Relaxed structures from a DFT study of an ordered alloy with Os on 1 of 16 Cu sites in Cu (Fm-3m); neutral Cu15Os cell of symmetry Im-3m, in tension along [110]

They can include metastable forms, forms that only their symmetry keeps from distorting, and reference structures, such as a clean host or a free molecule. Many lattices were held, and may come from another functional.

The crystal with its guest (Cu15Os), relaxed in r2SCAN with the lattice free:
{"group": "Im-3m", "cell": {"a": 7.193}, "sites": [["Cu", "6b", 0, 0, 0.5], ["Cu", "24h", 0, 0.2518, 0.2518], ["Os", "2a", 0, 0, 0]]}

The crystal with its guest (Cu15Os), relaxed in r2SCAN with its tensile strain held at 1% and its other strains free:
{"group": "Fmmm", "cell": {"a": 7.131, "b": 10.191, "c": 10.274}, "sites": [["Cu", "4b", 0, 0, 0.5], ["Cu", "8c", 0, 0.25, 0.25], ["Cu", "8h", 0, 0.2483, 0.5], ["Cu", "8i", 0, 0, 0.2512], ["Cu", "32p", 0.248, 0.1259, 0.374], ["Os", "4a", 0, 0, 0]]}

The crystal with its guest (Cu15Os), relaxed in r2SCAN with its tensile strain held at 2.5% and its other strains free:
{"group": "Fmmm", "cell": {"a": 7.028, "b": 10.226, "c": 10.427}, "sites": [["Cu", "4b", 0, 0, 0.5], ["Cu", "8c", 0, 0.25, 0.25], ["Cu", "8h", 0, 0.2487, 0.5], ["Cu", "8i", 0, 0, 0.2502], ["Cu", "32p", 0.2476, 0.126, 0.3739], ["Os", "4a", 0, 0, 0]]}

The crystal with its guest (Cu15Os), relaxed in r2SCAN with its tensile strain held at 5% and its other strains free:
{"group": "Fmmm", "cell": {"a": 6.844, "b": 10.296, "c": 10.681}, "sites": [["Cu", "4b", 0, 0, 0.5], ["Cu", "8c", 0, 0.25, 0.25], ["Cu", "8h", 0, 0.2494, 0.5], ["Cu", "8i", 0, 0, 0.2486], ["Cu", "32p", 0.2469, 0.1261, 0.3737], ["Os", "4a", 0, 0, 0]]}

The crystal with its guest (Cu15Os), relaxed in r2SCAN with its tensile strain held at 7.5% and its other strains free:
{"group": "Fmmm", "cell": {"a": 6.623, "b": 10.411, "c": 10.935}, "sites": [["Cu", "4b", 0, 0, 0.5], ["Cu", "8c", 0, 0.25, 0.25], ["Cu", "8h", 0, 0.2496, 0], ["Cu", "8i", 0, 0, 0.2471], ["Cu", "32p", 0.2459, 0.1262, 0.3734], ["Os", "4a", 0, 0, 0]]}

The crystal with its guest (Cu15Os), relaxed in r2SCAN with its tensile strain held at 10% and its other strains free:
{"group": "Fmmm", "cell": {"a": 6.312, "b": 10.643, "c": 11.19}, "sites": [["Cu", "4b", 0, 0, 0.5], ["Cu", "8c", 0, 0.25, 0.25], ["Cu", "8h", 0, 0.2478, 0], ["Cu", "8i", 0, 0, 0.2457], ["Cu", "32p", 0.2444, 0.1265, 0.3732], ["Os", "4a", 0, 0, 0]]}

The crystal with its guest (Cu15Os), relaxed in r2SCAN with its tensile strain held at 6.25% and its other strains free:
{"group": "Fmmm", "cell": {"a": 6.737, "b": 10.349, "c": 10.808}, "sites": [["Cu", "4b", 0, 0, 0.5], ["Cu", "8c", 0, 0.25, 0.25], ["Cu", "8h", 0, 0.25, 0.5], ["Cu", "8i", 0, 0, 0.2477], ["Cu", "32p", 0.2463, 0.1261, 0.3735], ["Os", "4a", 0, 0, 0]]}

The crystal with its guest (Cu15Os), relaxed in r2SCAN with its tensile strain held at 6.7% and its other strains free:
{"group": "Fmmm", "cell": {"a": 6.698, "b": 10.37, "c": 10.854}, "sites": [["Cu", "4b", 0, 0, 0.5], ["Cu", "8c", 0, 0.25, 0.25], ["Cu", "8h", 0, 0.2499, 0], ["Cu", "8i", 0, 0, 0.2475], ["Cu", "32p", 0.2462, 0.1262, 0.3735], ["Os", "4a", 0, 0, 0]]}

The crystal with its guest (Cu15Os), relaxed in PBEsol with the lattice free:
{"group": "Im-3m", "cell": {"a": 7.172}, "sites": [["Cu", "6b", 0, 0, 0.5], ["Cu", "24h", 0, 0.2517, 0.2517], ["Os", "2a", 0, 0, 0]]}

The crystal with its guest (Cu15Os), relaxed in PBEsol with its tensile strain held at 1% and its other strains free:
{"group": "Fmmm", "cell": {"a": 7.11, "b": 10.159, "c": 10.244}, "sites": [["Cu", "4b", 0, 0, 0.5], ["Cu", "8c", 0, 0.25, 0.25], ["Cu", "8h", 0, 0.2484, 0.5], ["Cu", "8i", 0, 0, 0.2511], ["Cu", "32p", 0.2481, 0.1259, 0.374], ["Os", "4a", 0, 0, 0]]}

The crystal with its guest (Cu15Os), relaxed in PBEsol with its tensile strain held at 2.5% and its other strains free:
{"group": "Fmmm", "cell": {"a": 7.012, "b": 10.188, "c": 10.396}, "sites": [["Cu", "4b", 0, 0, 0.5], ["Cu", "8c", 0, 0.25, 0.25], ["Cu", "8h", 0, 0.2488, 0.5], ["Cu", "8i", 0, 0, 0.2501], ["Cu", "32p", 0.2477, 0.1259, 0.3739], ["Os", "4a", 0, 0, 0]]}

The crystal with its guest (Cu15Os), relaxed in PBEsol with its tensile strain held at 5% and its other strains free:
{"group": "Fmmm", "cell": {"a": 6.836, "b": 10.252, "c": 10.65}, "sites": [["Cu", "4b", 0, 0, 0.5], ["Cu", "8c", 0, 0.25, 0.25], ["Cu", "8h", 0, 0.2495, 0.5], ["Cu", "8i", 0, 0, 0.2484], ["Cu", "32p", 0.2469, 0.126, 0.3737], ["Os", "4a", 0, 0, 0]]}

The crystal with its guest (Cu15Os), relaxed in PBEsol with its tensile strain held at 6.25% and its other strains free:
{"group": "Fmmm", "cell": {"a": 6.735, "b": 10.298, "c": 10.776}, "sites": [["Cu", "4b", 0, 0, 0.5], ["Cu", "8c", 0, 0.25, 0.25], ["Cu", "8h", 0, 0.25, 0.5], ["Cu", "8i", 0, 0, 0.2476], ["Cu", "32p", 0.2464, 0.1261, 0.3736], ["Os", "4a", 0, 0, 0]]}

The crystal with its guest (Cu15Os), relaxed in PBEsol with its tensile strain held at 10% and its other strains free:
{"group": "Fmmm", "cell": {"a": 6.344, "b": 10.545, "c": 11.157}, "sites": [["Cu", "4b", 0, 0, 0.5], ["Cu", "8c", 0, 0.25, 0.25], ["Cu", "8h", 0, 0.2478, 0], ["Cu", "8i", 0, 0, 0.2453], ["Cu", "32p", 0.2443, 0.1264, 0.3732], ["Os", "4a", 0, 0, 0]]}

The crystal with its guest (Cu15Os), relaxed in PBEsol with its tensile strain held at 8.75% and its other strains free:
{"group": "Fmmm", "cell": {"a": 6.5, "b": 10.43, "c": 11.03}, "sites": [["Cu", "4b", 0, 0, 0.5], ["Cu", "8c", 0, 0.25, 0.25], ["Cu", "8h", 0, 0.2488, 0], ["Cu", "8i", 0, 0, 0.246], ["Cu", "32p", 0.2451, 0.1263, 0.3734], ["Os", "4a", 0, 0, 0]]}

The crystal with its guest (Cu15Os), relaxed in PBEsol with its tensile strain held at 8.12% and its other strains free:
{"group": "Fmmm", "cell": {"a": 6.566, "b": 10.387, "c": 10.966}, "sites": [["Cu", "4b", 0, 0, 0.5], ["Cu", "8c", 0, 0.25, 0.25], ["Cu", "8h", 0, 0.2492, 0], ["Cu", "8i", 0, 0, 0.2464], ["Cu", "32p", 0.2455, 0.1262, 0.3734], ["Os", "4a", 0, 0, 0]]}

The crystal with its guest (Cu15Os), relaxed in PBEsol with its tensile strain held at 7% and its other strains free:
{"group": "Fmmm", "cell": {"a": 6.671, "b": 10.327, "c": 10.853}, "sites": [["Cu", "4b", 0, 0, 0.5], ["Cu", "8c", 0, 0.25, 0.25], ["Cu", "8h", 0, 0.2497, 0], ["Cu", "8i", 0, 0, 0.2471], ["Cu", "32p", 0.2461, 0.1261, 0.3735], ["Os", "4a", 0, 0, 0]]}

The crystal with its guest (Cu15Os), relaxed in PBEsol with its tensile strain held at 7.5% and its other strains free:
{"group": "Fmmm", "cell": {"a": 6.626, "b": 10.352, "c": 10.903}, "sites": [["Cu", "4b", 0, 0, 0.5], ["Cu", "8c", 0, 0.25, 0.25], ["Cu", "8h", 0, 0.2495, 0], ["Cu", "8i", 0, 0, 0.2468], ["Cu", "32p", 0.2458, 0.1262, 0.3735], ["Os", "4a", 0, 0, 0]]}

The crystal with its guest (Cu15Os), relaxed in RPBE with the lattice free:
{"group": "Im-3m", "cell": {"a": 7.379}, "sites": [["Cu", "6b", 0, 0, 0.5], ["Cu", "24h", 0, 0.2508, 0.2508], ["Os", "2a", 0, 0, 0]]}

The crystal with its guest (Cu15Os), relaxed in RPBE with its tensile strain held at 1% and its other strains free:
{"group": "Fmmm", "cell": {"a": 7.316, "b": 10.451, "c": 10.54}, "sites": [["Cu", "4b", 0, 0, 0.5], ["Cu", "8c", 0, 0.25, 0.25], ["Cu", "8h", 0, 0.2493, 0.5], ["Cu", "8i", 0, 0, 0.2502], ["Cu", "32p", 0.249, 0.1254, 0.3745], ["Os", "4a", 0, 0, 0]]}

The crystal with its guest (Cu15Os), relaxed in RPBE with its tensile strain held at 2.5% and its other strains free:
{"group": "Fmmm", "cell": {"a": 7.22, "b": 10.479, "c": 10.696}, "sites": [["Cu", "4b", 0, 0, 0.5], ["Cu", "8c", 0, 0.25, 0.25], ["Cu", "8h", 0, 0.2496, 0.5], ["Cu", "8i", 0, 0, 0.2493], ["Cu", "32p", 0.2487, 0.1255, 0.3745], ["Os", "4a", 0, 0, 0]]}

The crystal with its guest (Cu15Os), relaxed in RPBE with its tensile strain held at 5% and its other strains free:
{"group": "Fmmm", "cell": {"a": 7.043, "b": 10.541, "c": 10.957}, "sites": [["Cu", "4b", 0, 0, 0.5], ["Cu", "8c", 0, 0.25, 0.25], ["Cu", "8h", 0, 0.2497, 0], ["Cu", "8i", 0, 0, 0.2478], ["Cu", "32p", 0.2479, 0.1255, 0.3744], ["Os", "4a", 0, 0, 0]]}

The crystal with its guest (Cu15Os), relaxed in RPBE with its tensile strain held at 10% and its other strains free:
{"group": "Fmmm", "cell": {"a": 6.568, "b": 10.803, "c": 11.479}, "sites": [["Cu", "4b", 0, 0, 0.5], ["Cu", "8c", 0, 0.25, 0.25], ["Cu", "8h", 0, 0.2474, 0], ["Cu", "8i", 0, 0, 0.245], ["Cu", "32p", 0.2455, 0.1258, 0.374], ["Os", "4a", 0, 0, 0]]}

The crystal with its guest (Cu15Os), relaxed in RPBE with its tensile strain held at 6.25% and its other strains free:
{"group": "Fmmm", "cell": {"a": 6.943, "b": 10.583, "c": 11.088}, "sites": [["Cu", "4b", 0, 0, 0.5], ["Cu", "8c", 0, 0.25, 0.25], ["Cu", "8h", 0, 0.2493, 0], ["Cu", "8i", 0, 0, 0.2469], ["Cu", "32p", 0.2474, 0.1256, 0.3743], ["Os", "4a", 0, 0, 0]]}

The crystal with its guest (Cu15Os), relaxed in RPBE with its tensile strain held at 8.75% and its other strains free:
{"group": "Fmmm", "cell": {"a": 6.713, "b": 10.703, "c": 11.349}, "sites": [["Cu", "4b", 0, 0, 0.5], ["Cu", "8c", 0, 0.25, 0.25], ["Cu", "8h", 0, 0.2482, 0], ["Cu", "8i", 0, 0, 0.2456], ["Cu", "32p", 0.2463, 0.1257, 0.3741], ["Os", "4a", 0, 0, 0]]}

The crystal with its guest (Cu15Os), relaxed in RPBE with its tensile strain held at 8.12% and its other strains free:
{"group": "Fmmm", "cell": {"a": 6.777, "b": 10.667, "c": 11.283}, "sites": [["Cu", "4b", 0, 0, 0.5], ["Cu", "8c", 0, 0.25, 0.25], ["Cu", "8h", 0, 0.2485, 0], ["Cu", "8i", 0, 0, 0.246], ["Cu", "32p", 0.2466, 0.1257, 0.3741], ["Os", "4a", 0, 0, 0]]}

The crystal with its guest (Cu15Os), relaxed in RPBE with its tensile strain held at 7.5% and its other strains free:
{"group": "Fmmm", "cell": {"a": 6.836, "b": 10.634, "c": 11.218}, "sites": [["Cu", "4b", 0, 0, 0.5], ["Cu", "8c", 0, 0.25, 0.25], ["Cu", "8h", 0, 0.2488, 0], ["Cu", "8i", 0, 0, 0.2462], ["Cu", "32p", 0.2469, 0.1256, 0.3742], ["Os", "4a", 0, 0, 0]]}
